Calculated properties

formula & case & theory & remark & Fermi level above the 4H-SiC VBM at which charge states +1 and 0 have equal formation energy [eV] \\
\hline
C vacancy near the 4H-SiC/nitrided SiO2 interface, polar faces & 0.8 Å into the 4H-SiC from interface 2, the C face, (000-1), of 4H-SiC against nitrided SiO2, at a site bonded to 1 O + 3 Si & r²SCAN & one site in one model; a metastable level in HSE06; the same calculation in HSE06 missed its lab check & 0.44 \\